First-principles data

formula  symmetry  case  method  remark  result  experimental value
Rb2PuCl6  P-3m1, trigonal  bismuth incorporated on the plutonium sublattice (Bi_Pu), 16.7% Bi substitution  DFT-PBEsol  -  total magnetic moment per cell 19 μ_B; largest on-site spin moment 3.860 μ_B  -
CaNi5  P6/mmm, hexagonal  neutral hydrogen interstitial (H_i), Ni-rich limit, 36-atom supercell  r²SCAN+rVV10  doubtful: it includes the strain energy of another functional's geometry  defect formation enthalpy ΔH_f -0.20 eV  -
β-WB  Cmcm  (100) surface, 4.7 Å film  DFT (r2SCAN)  -  surface energy γ 3.89 J m-2  -
CoAlCl6  -  neutral cobalt monovacancy (V_Co) in a sheet, 32-atom supercell  DFT (LDA)  -  theoretical width of the largest electronic gap close to E_F 0.835 eV; theoretical HOMO-LUMO energy gap ΔE_HL 0.000 eV  -
Li2SrSe2  P-3m1, trigonal  neutral strontium self-interstitial (Sr_i), 30-atom supercell  DFT-PBEsol  -  theoretical width of the largest electronic gap close to E_F 2.637 eV; theoretical HOMO-LUMO energy gap ΔE_HL 0.000 eV  -
Ti3Si  Pm-3n, cubic  hafnium incorporated on the titanium sublattice (Hf_Ti), 1-in-24 replacement  vdW-DF-C09  doubtful: it includes the strain energy of another functional's geometry  substitutional energy 0.39 eV  -
BaRh2In5(010) slab  Immm, orthorhombic  slab thickness = 19.5 Å  DFT (r2SCAN)  -  work function Φ 3.68 eV  -
InGa4AsSb4  R3m  neutral As-on-Sb antisite (site 4 of 4), 30-atom cell, from the pure elements  hybrid DFT (HSE06)  doubtful: it includes the strain energy of another functional's geometry  defect formation enthalpy ΔH_f -0.21 eV  -
trirutile ZnTa2O6  -  carbon incorporated on the oxygen sublattice (C_O) (site 1 of 2), 1-in-24 replacement  DFT (r2SCAN)  doubtful: two programs disagree under PBEsol  largest on-site spin moment 1.020 μ_B  -
AgCuFe2O4  P-6m2, hexagonal  -  hybrid DFT (HSE06)  -  theoretical width of the largest electronic gap close to E_F 1.612 eV; theoretical HOMO-LUMO energy gap ΔE_HL 1.612 eV; largest on-site spin moment 4.218 μ_B  -
AlN  P42/mnm  (110) surface, 13.1 Å film  DFT (r2SCAN)  -  E_vac − E_VBM 5.84 eV  AlN (P63mc): ionisation energy = 9.5 eV (air-exposed epitaxial film, unchanged after sputter and anneal, synchrotron ARUPS)
ZrTi2V2N5(110) slab  I4/mmm, tetragonal  slab thickness = 4.2 Å  DFT (r2SCAN)  -  average distance from each atom to its closest neighbor 2.045 angstrom; vertical distance between the film's topmost and bottommost nuclei 2.420 angstrom; shortest interatomic contact 2.028 angstrom  -
CoNi5  P-6m2, hexagonal  -  DFT-PBEsol  -  K_0 233 GPa  -
LaNbPO  P4/nmm, tetragonal  -  SevenNet-l3i5 (machine-learned potential)  -  lowest optical-branch frequency at the BZ center (negative for an imaginary mode) 51.08 cm⁻¹  -
SrLa2Cu6(10-10) slab  P6/mmm, hexagonal  slab thickness = 12.8 Å  r²SCAN+SOC  -  density of states within about 0.2 eV of the Fermi energy 0.728 states/eV per atom  -
TiTaMo2  Cmcm, orthorhombic  -  HSE03  -  density of states within about 0.2 eV of the Fermi energy 1.143 states/eV per atom  -
LaScGa2  P4/mmm, tetragonal  neutral scandium monovacancy (V_Sc), 32-atom supercell  DFT-PBEsol  -  density of states within about 0.4 eV of the Fermi energy 0.691 states/eV per atom  -
La2Au6Al(11-20) slab  P-3m1, trigonal  slab thickness = 12.5 Å  r²SCAN+SOC  doubtful: it includes the strain energy of another functional's geometry  surface energy γ 0.94 J m-2  -
MoIr2Co  Ama2, orthorhombic  -  hybrid DFT (HSE06)  -  theoretical energy band gap 0.00 eV  -
V4Mo3(0001) slab  R-3m, rhombohedral  slab thickness = 18.6 Å  r²SCAN+SOC  -  density of states within about 0.2 eV of the Fermi energy 0.894 states/eV per atom  -
LiN3(11-20) slab  R-3m, rhombohedral  slab thickness = 6.5 Å  WC  -  electron affinity (EA) 2.26 eV  -
Ti6CN2  P42/mnm  -  vdW-DF2  -  density of states within about 0.4 eV of the Fermi energy 0.604 states/eV per atom  -
H6AlO4I  C2/c, monoclinic  germanium incorporated on the aluminum sublattice (Ge_Al), 1-in-4 replacement  hybrid DFT (HSE06)  -  substitutional energy 6.27 eV  -
BaSrLa2V2O8  Amm2, orthorhombic  -  DFT-PBEsol  -  theoretical energy band gap 0.00 eV  -
La2ScAg(110) slab  P4mm, tetragonal  slab thickness = 20.1 Å  MS-B86bl  -  work function Φ 2.79 eV  -
SrPdSb  P63/mmc, hexagonal  neutral antisite strontium on the antimony sublattice (Sr_Sb), 24-atom simulation cell, with respect to the elemental phases  DFT (r2SCAN)  doubtful  defect formation enthalpy ΔH_f 2.46 eV  -
Pt3Al  I4/mcm  Li substituting for Al, 12.5% Li  DFT-PBEsol  -  density of states within about 0.4 eV of the Fermi energy 0.611 states/eV per atom  -
K2Li3Br5(010) slab  C2/m, monoclinic  slab thickness = 4.2 Å  DFT (r2SCAN)  -  theoretical energy band gap 5.32 eV  -
Y2PtSi3  P6/mmm  Ge substituting for Si, 1 in 12  vdW-DF3-opt2  -  density of states within about 0.4 eV of the Fermi energy 0.343 states/eV per atom  -
Bi4As2S3  P-3m1  Br substituting for S (3-fold site), 1 in 12  r²SCAN+D3(BJ)  -  substitutional energy -0.06 eV  -
Nb4GaC2P  P-6m2, hexagonal  tin incorporated on the gallium sublattice (Sn_Ga), 1-in-4 replacement  DFT (r2SCAN)  -  density of states within about 0.4 eV of the Fermi energy 0.383 states/eV per atom  -
CsAuCdSe2  C2/m, monoclinic  neutral antisite gold on the cadmium sublattice (Au_Cd), 30-atom simulation cell, with respect to the elemental phases  PET-MAD-S 1.6 (machine-learned potential)  -  defect formation enthalpy ΔH_f 2.06 eV  -